Task: estimate the the Bethe-Salpeter equation for an X-ray absorption spectrum (on r2SCAN's bands) result for SiC2N2O6F6 (space group P-3m1).
Answer: Bethe–Salpeter N 1s photoabsorption cross section at the lowest-energy peak 17.31 Mb

Task: estimate the the Bethe-Salpeter equation for an X-ray absorption spectrum (on r2SCAN's bands) result for NH4F (space group P63mc) (element: N).
Answer: Bethe–Salpeter N 1s photoabsorption cross section at the lowest-energy peak 5.75 Mb

Task: estimate the the Bethe-Salpeter equation for an X-ray absorption spectrum (on r2SCAN's bands) result for SiNF7 (space group No. 160).
Answer: Bethe–Salpeter N 1s photoabsorption cross section at the lowest-energy peak 24.88 Mb

Q: What does the Bethe-Salpeter equation for an X-ray absorption spectrum (on r2SCAN's bands) give for Ga3N2O2F11 (space group No. 15) (element: N)?
A: The Bethe–Salpeter N 1s photoabsorption cross section at the lowest-energy peak is 17.54 Mb.

Task: estimate the the Bethe-Salpeter equation for an X-ray absorption spectrum (on r2SCAN's bands) result for ZnNO2F3 (space group No. 176).
Answer: Bethe–Salpeter N 1s photoabsorption cross section at the lowest-energy peak 15.39 Mb

Q: What does the Bethe-Salpeter equation for an X-ray absorption spectrum (on r2SCAN's bands) give for NOPF6 (space group No. 146)?
A: The Bethe–Salpeter N 1s photoabsorption cross section at the lowest-energy peak is 17.3 Mb.

Task: estimate the the Bethe-Salpeter equation for an X-ray absorption spectrum (on r2SCAN's bands) result for NF3 (space group Pnma).
Answer: Bethe–Salpeter N 1s photoabsorption cross section at the lowest-energy peak 22.79 Mb

Task: estimate the the Bethe-Salpeter equation for an X-ray absorption spectrum (on r2SCAN's bands) result for (NF3)2·HF (space group C2).
Answer: Bethe–Salpeter N 1s photoabsorption cross section at the lowest-energy peak 19.52 Mb

Task: estimate the the Bethe-Salpeter equation for an X-ray absorption spectrum (on r2SCAN's bands) result for GeN2S2O8F6 (space group No. 14).
Answer: Bethe–Salpeter N 1s photoabsorption cross section at the lowest-energy peak 14.35 Mb

Task: estimate the the Bethe-Salpeter equation for an X-ray absorption spectrum (on r2SCAN's bands) result for LiBeAl3NO2F13 (space group No. 160).
Answer: Bethe–Salpeter N 1s photoabsorption cross section at the lowest-energy peak 15.54 Mb

Q: What does the Bethe-Salpeter equation for an X-ray absorption spectrum (on r2SCAN's bands) give for ZnN2O2F4 (space group No. 14)?
A: The Bethe–Salpeter N 1s photoabsorption cross section at the lowest-energy peak is 9.62 Mb.

Task: estimate the the Bethe-Salpeter equation for an X-ray absorption spectrum (on r2SCAN's bands) result for H3O4N (space group No. 146).
Answer: Bethe–Salpeter N 1s photoabsorption cross section at the lowest-energy peak 7.32 Mb

Task: estimate the the Bethe-Salpeter equation for an X-ray absorption spectrum (on r2SCAN's bands) result for MoNOF7 (space group P-1).
Answer: Bethe–Salpeter N 1s photoabsorption cross section at the lowest-energy peak 12.02 Mb

Q: What does the Bethe-Salpeter equation for an X-ray absorption spectrum (on r2SCAN's bands) give for NOF3 (space group R3m)?
A: The Bethe–Salpeter N 1s photoabsorption cross section at the lowest-energy peak is 18.55 Mb.